DFT results

1. the reaction cyclo[CH(SiH2)CHCHCHCH]* → (Cp)* + SiH2* on Ru/Si-terminated CsCl-type RuSi(110): harmonic transition-state theory on optB88-vdW//rev-vdW-DF2 (remark: the same calculation in rev-vdW-DF2 missed its lab check on barriers) log10(k1/s⁻¹), forward step, T = 200 °C 6.2, log10(k1/s⁻¹), forward step, T = 300 °C 7.7, log10(k1/s⁻¹), forward step, T = 400 °C 8.7, log10 of the site-normalized backward rate constant in s⁻¹ at unit coverages, 300 °C 11.2